{"compound": "gaseous ZrF(NMe2)2", "system": "name: bis(dimethylamido)fluorozirconium", "method": "G0W0@ωB97X-D3(BJ)//ωB97X-D3(BJ)", "remark": "not checked against measurements", "BE of occupied level 7 (levels counted from the highest, degeneracies grouped) [eV]": 13.4, "BE of occupied level 8 (levels counted from the highest, degeneracies grouped) [eV]": 13.8, "BE of occupied level 9 (levels counted from the highest, degeneracies grouped) [eV]": 14.0, "BE of occupied level 10 (levels counted from the highest, degeneracies grouped) [eV]": 14.0, "BE of occupied level 11 (levels counted from the highest, degeneracies grouped) [eV]": 14.1, "BE of occupied level 12 (levels counted from the highest, degeneracies grouped) [eV]": 15.2}
{"compound": "gaseous [CuI]2", "system": "name: copper monoiodide dimer", "method": "G0W0@ωB97X-D3(BJ)//ωB97X-D3(BJ)", "remark": "not checked against measurements", "BE of occupied level 7 (levels counted from the highest, degeneracies grouped) [eV]": 10.3, "BE of occupied level 8 (levels counted from the highest, degeneracies grouped) [eV]": 10.4, "BE of occupied level 9 (levels counted from the highest, degeneracies grouped) [eV]": 10.9, "BE of occupied level 10 (levels counted from the highest, degeneracies grouped) [eV]": 11.2, "BE of occupied level 11 (levels counted from the highest, degeneracies grouped) [eV]": 11.6, "BE of occupied level 12 (levels counted from the highest, degeneracies grouped) [eV]": 11.9}
{"compound": "gaseous AgF2", "system": "name: silver difluoride", "method": "G0W0@ωB97X-D3(BJ)//ωB97X-D3(BJ)", "remark": "not checked against measurements", "BE of occupied level 7 (levels counted from the highest, degeneracies grouped) [eV]": 16.1, "BE of occupied level 8 (levels counted from the highest, degeneracies grouped) [eV]": 16.1, "BE of occupied level 9 (levels counted from the highest, degeneracies grouped) [eV]": 16.7, "BE of occupied level 10 (levels counted from the highest, degeneracies grouped) [eV]": 17.7, "BE of occupied level 11 (levels counted from the highest, degeneracies grouped) [eV]": 34.6, "BE of occupied level 12 (levels counted from the highest, degeneracies grouped) [eV]": 35.1}
{"compound": "gaseous La(OMe)", "system": "name: methoxolanthanum", "method": "G0W0@ωB97X-D3(BJ)//ωB97X-D3(BJ)", "remark": "not checked against measurements", "BE of occupied level 7 (levels counted from the highest, degeneracies grouped) [eV]": 26.4, "BE of occupied level 8 (levels counted from the highest, degeneracies grouped) [eV]": 30.6}
{"compound": "gaseous RuBr2(CO)", "system": "name: dibromo(carbonyl)ruthenium", "method": "G0W0@ωB97X-D3(BJ)//ωB97X-D3(BJ)", "remark": "not checked against measurements", "BE of occupied level 7 (levels counted from the highest, degeneracies grouped) [eV]": 11.2, "BE of occupied level 8 (levels counted from the highest, degeneracies grouped) [eV]": 11.2, "BE of occupied level 9 (levels counted from the highest, degeneracies grouped) [eV]": 11.7, "BE of occupied level 10 (levels counted from the highest, degeneracies grouped) [eV]": 12.2, "BE of occupied level 11 (levels counted from the highest, degeneracies grouped) [eV]": 12.8, "BE of occupied level 12 (levels counted from the highest, degeneracies grouped) [eV]": 13.0}
{"compound": "gaseous Zr(OH)2", "system": "name: dihydroxozirconium", "method": "G0W0@ωB97X-D3(BJ)//ωB97X-D3(BJ)", "remark": "not checked against measurements; a ground state's spin is unsure", "BE of occupied level 7 (levels counted from the highest, degeneracies grouped) [eV]": 29.2, "BE of occupied level 8 (levels counted from the highest, degeneracies grouped) [eV]": 29.9, "BE of occupied level 9 (levels counted from the highest, degeneracies grouped) [eV]": 35.9, "BE of occupied level 10 (levels counted from the highest, degeneracies grouped) [eV]": 37.1}
{"compound": "gaseous MnI(CO)", "system": "name: carbonyliodomanganese", "method": "G0W0@ωB97X-D3(BJ)//ωB97X-D3(BJ)", "remark": "not checked against measurements", "BE of occupied level 7 (levels counted from the highest, degeneracies grouped) [eV]": 10.5, "BE of occupied level 8 (levels counted from the highest, degeneracies grouped) [eV]": 11.1, "BE of occupied level 9 (levels counted from the highest, degeneracies grouped) [eV]": 11.2, "BE of occupied level 10 (levels counted from the highest, degeneracies grouped) [eV]": 12.0, "BE of occupied level 11 (levels counted from the highest, degeneracies grouped) [eV]": 12.0, "BE of occupied level 12 (levels counted from the highest, degeneracies grouped) [eV]": 15.7}
{"compound": "gaseous B(NH2)(NHtBu)2", "system": "name: aminobis(tert-butylamino)borane", "method": "G0W0@ωB97X-D3(BJ)//ωB97X-D3(BJ)", "BE of occupied level 7 (levels counted from the highest, degeneracies grouped) [eV]": 12.7, "BE of occupied level 8 (levels counted from the highest, degeneracies grouped) [eV]": 13.0, "BE of occupied level 9 (levels counted from the highest, degeneracies grouped) [eV]": 13.3, "BE of occupied level 10 (levels counted from the highest, degeneracies grouped) [eV]": 13.8, "BE of occupied level 11 (levels counted from the highest, degeneracies grouped) [eV]": 14.4, "BE of occupied level 12 (levels counted from the highest, degeneracies grouped) [eV]": 14.9}
{"compound": "gaseous LaCl2(OEt)", "system": "name: dichloro(ethoxo)lanthanum", "method": "G0W0@ωB97X-D3(BJ)//ωB97X-D3(BJ)", "remark": "not checked against measurements", "BE of occupied level 7 (levels counted from the highest, degeneracies grouped) [eV]": 13.5, "BE of occupied level 8 (levels counted from the highest, degeneracies grouped) [eV]": 14.2, "BE of occupied level 9 (levels counted from the highest, degeneracies grouped) [eV]": 15.6, "BE of occupied level 10 (levels counted from the highest, degeneracies grouped) [eV]": 16.2, "BE of occupied level 11 (levels counted from the highest, degeneracies grouped) [eV]": 20.2, "BE of occupied level 12 (levels counted from the highest, degeneracies grouped) [eV]": 22.8}
{"compound": "gaseous WH2Cl", "system": "name: chlorodihydridotungsten", "method": "G0W0@ωB97X-D3(BJ)//ωB97X-D3(BJ)", "remark": "not checked against measurements", "BE of occupied level 7 (levels counted from the highest, degeneracies grouped) [eV]": 12.4, "BE of occupied level 8 (levels counted from the highest, degeneracies grouped) [eV]": 12.5, "BE of occupied level 9 (levels counted from the highest, degeneracies grouped) [eV]": 12.8, "BE of occupied level 10 (levels counted from the highest, degeneracies grouped) [eV]": 13.8, "BE of occupied level 11 (levels counted from the highest, degeneracies grouped) [eV]": 24.8}
{"compound": "gaseous RuMeF", "system": "name: fluoro(methyl)ruthenium", "method": "G0W0@ωB97X-D3(BJ)//ωB97X-D3(BJ)", "remark": "not checked against measurements", "BE of occupied level 7 (levels counted from the highest, degeneracies grouped) [eV]": 11.6, "BE of occupied level 8 (levels counted from the highest, degeneracies grouped) [eV]": 12.4, "BE of occupied level 9 (levels counted from the highest, degeneracies grouped) [eV]": 13.1, "BE of occupied level 10 (levels counted from the highest, degeneracies grouped) [eV]": 13.9, "BE of occupied level 11 (levels counted from the highest, degeneracies grouped) [eV]": 13.9, "BE of occupied level 12 (levels counted from the highest, degeneracies grouped) [eV]": 14.4}
{"compound": "gaseous Cu(nacnac)(PF3)", "system": "name: (N,N'-dimethyl-2,4-pentanediiminato)(trifluorophosphine)copper", "method": "G0W0@ωB97X-D3(BJ)//ωB97X-D3(BJ)", "remark": "not checked against measurements", "BE of occupied level 7 (levels counted from the highest, degeneracies grouped) [eV]": 10.4, "BE of occupied level 8 (levels counted from the highest, degeneracies grouped) [eV]": 11.0, "BE of occupied level 9 (levels counted from the highest, degeneracies grouped) [eV]": 11.3, "BE of occupied level 10 (levels counted from the highest, degeneracies grouped) [eV]": 11.4, "BE of occupied level 11 (levels counted from the highest, degeneracies grouped) [eV]": 12.6, "BE of occupied level 12 (levels counted from the highest, degeneracies grouped) [eV]": 12.7}
{"compound": "gaseous CoCp(CNMe)", "system": "name: (cyclopentadienyl)(methyl isocyanide)cobalt", "method": "G0W0@ωB97X-D3(BJ)//ωB97X-D3(BJ)", "remark": "not checked against measurements", "BE of occupied level 7 (levels counted from the highest, degeneracies grouped) [eV]": 8.0, "BE of occupied level 8 (levels counted from the highest, degeneracies grouped) [eV]": 8.2, "BE of occupied level 9 (levels counted from the highest, degeneracies grouped) [eV]": 8.2, "BE of occupied level 10 (levels counted from the highest, degeneracies grouped) [eV]": 9.3, "BE of occupied level 11 (levels counted from the highest, degeneracies grouped) [eV]": 9.6, "BE of occupied level 12 (levels counted from the highest, degeneracies grouped) [eV]": 12.3}
{"compound": "gaseous CoOCl", "system": "name: chlorooxocobalt", "method": "G0W0@ωB97X-D3(BJ)//ωB97X-D3(BJ)", "remark": "not checked against measurements", "BE of occupied level 7 (levels counted from the highest, degeneracies grouped) [eV]": 12.8, "BE of occupied level 8 (levels counted from the highest, degeneracies grouped) [eV]": 12.8, "BE of occupied level 9 (levels counted from the highest, degeneracies grouped) [eV]": 14.2, "BE of occupied level 10 (levels counted from the highest, degeneracies grouped) [eV]": 14.5, "BE of occupied level 11 (levels counted from the highest, degeneracies grouped) [eV]": 15.5, "BE of occupied level 12 (levels counted from the highest, degeneracies grouped) [eV]": 16.0}
{"compound": "gaseous ZrCpCl", "system": "name: chloro(cyclopentadienyl)zirconium", "method": "G0W0@ωB97X-D3(BJ)//ωB97X-D3(BJ)", "remark": "not checked against measurements", "BE of occupied level 7 (levels counted from the highest, degeneracies grouped) [eV]": 13.9, "BE of occupied level 8 (levels counted from the highest, degeneracies grouped) [eV]": 14.2, "BE of occupied level 9 (levels counted from the highest, degeneracies grouped) [eV]": 18.1, "BE of occupied level 10 (levels counted from the highest, degeneracies grouped) [eV]": 18.5, "BE of occupied level 11 (levels counted from the highest, degeneracies grouped) [eV]": 23.0, "BE of occupied level 12 (levels counted from the highest, degeneracies grouped) [eV]": 23.3}
{"compound": "gaseous Si(NMe2)3(OiPr)", "system": "name: tris(dimethylamino)(isopropoxy)silane", "method": "G0W0@ωB97X-D3(BJ)//ωB97X-D3(BJ)", "BE of occupied level 7 (levels counted from the highest, degeneracies grouped) [eV]": 13.1, "BE of occupied level 8 (levels counted from the highest, degeneracies grouped) [eV]": 13.2, "BE of occupied level 9 (levels counted from the highest, degeneracies grouped) [eV]": 13.7, "BE of occupied level 10 (levels counted from the highest, degeneracies grouped) [eV]": 13.7, "BE of occupied level 11 (levels counted from the highest, degeneracies grouped) [eV]": 14.7, "BE of occupied level 12 (levels counted from the highest, degeneracies grouped) [eV]": 15.1}
{"compound": "gaseous Ta(NtBu)(NEtMe)2", "system": "name: (tert-butylimido)bis(ethylmethylamido)tantalum", "method": "G0W0@ωB97X-D3(BJ)//ωB97X-D3(BJ)", "remark": "not checked against measurements", "BE of occupied level 7 (levels counted from the highest, degeneracies grouped) [eV]": 11.6, "BE of occupied level 8 (levels counted from the highest, degeneracies grouped) [eV]": 11.8, "BE of occupied level 9 (levels counted from the highest, degeneracies grouped) [eV]": 12.5, "BE of occupied level 10 (levels counted from the highest, degeneracies grouped) [eV]": 12.7, "BE of occupied level 11 (levels counted from the highest, degeneracies grouped) [eV]": 12.7, "BE of occupied level 12 (levels counted from the highest, degeneracies grouped) [eV]": 13.2}
{"compound": "gaseous Ru(acac)3", "system": "name: tris(acetylacetonato)ruthenium", "method": "G0W0@ωB97X-D3(BJ)//ωB97X-D3(BJ)", "remark": "not checked against measurements", "BE of occupied level 7 (levels counted from the highest, degeneracies grouped) [eV]": 8.4, "BE of occupied level 8 (levels counted from the highest, degeneracies grouped) [eV]": 8.5, "BE of occupied level 9 (levels counted from the highest, degeneracies grouped) [eV]": 8.6, "BE of occupied level 10 (levels counted from the highest, degeneracies grouped) [eV]": 9.2, "BE of occupied level 11 (levels counted from the highest, degeneracies grouped) [eV]": 9.5, "BE of occupied level 12 (levels counted from the highest, degeneracies grouped) [eV]": 10.1}